Simulation summary

amorphous Si3N4 film surface with NH2 and NH site densities of 4.3 and 4.3 nm⁻², respectively, tricarbonyl(trimethylenemethane)ruthenium adsorbed on a full inhibitor layer of methanesulfonic acid (bound by MeSO3H + NH2* → CH3SO3* + NH3; 3.4 per nm²), less one molecule per cell,, lateral cell area: 1.16 nm² | transition-state theory on rev-vdW-DF2//r2SCAN+rVV10 (remark: not checked against measurements; one patch of a glass that a learned potential made; the slab has a lower form; with estimated vibrations) | Arrhenius parameter E_a of molecular desorption at 250 °C: 0.47 eV | log10 of the rate coefficient for molecular desorption in s⁻¹ at 150 °C: 11.9 | log10 of the rate coefficient for molecular desorption in s⁻¹ at 250 °C: 13.0
amorphous SiO2 with 4.1 OH per 100 Å² of surface, MoF6 adsorbed on a full inhibitor layer of butylphosphonic acid (bound by BuPO3H2 + OH* → PC4H10O3* + H2O; 3.4 per nm²), less one molecule per cell,, lateral cell area: 1.45 nm² | transition-state theory on HSE06-D3(BJ)//r2SCAN+rVV10 (remark: not checked against measurements; one patch of a glass that a learned potential made; the slab has a lower form; with estimated vibrations) | Arrhenius parameter E_a of molecular desorption at 400 °C: 0.90 eV | log10 of the rate coefficient for molecular desorption in s⁻¹ at 250 °C: 9.3 | log10 of the rate coefficient for molecular desorption in s⁻¹ at 400 °C: 11.3 | log10 of the rate coefficient for molecular desorption in s⁻¹ at 550 °C: 12.5